Formula; Space group; System; Theory; Remark; Electron effective mass [electron masses]
trigonal AlIn₂N₃; #156; +1% uniaxial strain along [0001]; PBEsol; doubtful: the gap is so narrow that the bands may be inverted; 0.06
AlGa3PAs2Sb; P1; -; PBEsol; doubtful; 0.07
triclinic C₈H₆N₂O₂S₄; #2; at 3 GPa; HSE06+D3; -; 0.71
monoclinic Cd₂MgCl₆; #12; -; rVV10; -; 0.38
hexagonal In₂CN₂O₂; #194; -; PBEsol; -; 0.41
orthorhombic GaZnF₅; #71; -; PBEsol; -; 0.42
monoclinic MnMgO₂; #11; +1.5% shear strain between [100] and [010]; r2SCAN; -; 0.36
beta-PbO; #57; at 1 GPa; r²SCAN+D3(BJ); -; 0.32
tetragonal HfAlAgSe₄; #82; -; r2SCAN; -; 0.73
monoclinic PbCdNa₂O₄; #10; -; r2SCAN; -; 0.31
triclinic MnCuO₂; #2; +2% uniaxial strain along [100], other dimensions held; PBEsol; -; 0.93
monoclinic C₆H₆S₆; #14; +2.4% uniaxial strain along [010]; r²SCAN+D3(BJ); -; 1.60
triclinic C₁₆H₂₂Br₆F₂N₂Pb; #2; -; rVV10; doubtful: two programs disagree under rVV10; 2.37
triclinic Sn₃Mg₄GeAs₈; #1; -; mBEEF; -; 0.11
orthorhombic GaS; #58; -; LDA; -; 0.35
monoclinic C₁₀H₁₈; #14; -; rVV10; doubtful; 1.76
orthorhombic PbI₂; #62; -; MGGAC; -; 0.40
monoclinic ZnCd₂Mg₂Te₅; #8; -; LDA; -; 0.11
Cd2ZnWO6; P21/c; +3% shear strain between [001] and [010]; r2SCAN; doubtful; 0.78
rhombohedral RhLaH₆; #166; -; r²SCAN+rVV10; doubtful; 0.57
triclinic SnCd₂Pb₂Se₅; #2; at 4 GPa; SG4; doubtful: the gap is so narrow that the bands may be inverted; 0.30
orthorhombic Ga₄InP₂As₃; #44; -3% biaxial strain in the (001) plane; PBEsol; -; 0.05
orthorhombic C₂N₂S₂Se; #62; at 0.5 GPa; r²SCAN+D3(BJ); -; 0.75
Sr2PbO4; I4/mmm; -; r2SCAN; -; 0.41